Simulation summary

The reaction SiMe2(nBu)(NMe2) → SiMe2(nBu)* + NMe2* (SiMe2(nBu)(NMe2) = butyl(dimethylamino)dimethylsilane) on OH-terminated amorphous HfO$_{2}$ (6.7 OH nm⁻²) (1.19 nm² cell) was studied in ωB97M-V//r2SCAN+rVV10 (remark: not checked against measurements; one patch of a glass that a learned potential made), where its reaction energy with the products still adsorbed, referenced to the separated reactants equals 0.16 eV.
Within RPBE//rev-vdW-DF2, the reaction ZrCp2* → Zr(cyclo[CCHCHCHCH])(Cp)* + H* on Si-terminated ZrSi2(021) (axes c < a < b) (remark: this method puts whole depositions too far uphill) is found to have an energy change of the surface reaction, each species adsorbed on its own of -0.99 eV.
Within optB88-vdW//rev-vdW-DF2, the reaction SiHF* → SiH* + F* on Ru(0001) (remark: not checked against measurements; a bond is so stretched that an adsorbate may be little more than its pieces) is found to have an energy change of the surface reaction, each species adsorbed on its own of 1.09 eV.
The reaction Mg (adatom) + Al (top layer) → Mg (top layer) + Al (adatom) (an adatom's exchange into the top layer) on clean AlN(10-10) surface (1.23 nm² cell) was studied in rev-vdW-DF2//r2SCAN+rVV10 (remark: not checked against measurements), where its E$_{rxn}$ equals 0.25 eV.